Computed values

When a surface O atom (bonded to 2 Hf, and to Si of the adsorbate; level with the adsorbate-free surface's top heavy atom) beside intact adsorbed SiH3(NiPr2) on bare monoclinic-phase HfO2 (-111) substrate (surface coverage 0.76 nm⁻²) is calculated with r²SCAN ΔSCF on r²SCAN+rVV10 geometries (remark: its lab check passed, but had no case like this; at best metastable, as a reacted form is lower), the BE(O 1s) relative to E_vac of the surface prior to adsorption (single-line experimental calibration) is 535.20 eV, the O 1s binding energy shift relative to the substrate peak is -0.29 eV, the initial-state contribution to the substrate-referenced oxygen 1s binding-energy shift is -0.62 eV and the O 1s final-state shift vs. the substrate line is 0.33 eV. We ran HSE06 ΔSCF on r²SCAN+rVV10 geometries on an O atom (in C5H7CuO2; bonded to C and Cu; one of 2 alike) of the adsorbed product of the step O-H* + Cu(acac)2 → O-Cu(acac)* + Hacac on α-cristobalite SiO2(101) with 4.9 single silanols per nm² (coverage 0.61 per nm²) (remark: its lab check passed, but had no case like this; the product may have lower forms) and found that its BE(O 1s) relative to E_vac of the surface prior to adsorption (single-line experimental calibration) is 537.93 eV and its O 1s binding energy shift relative to the substrate peak is -0.02 eV.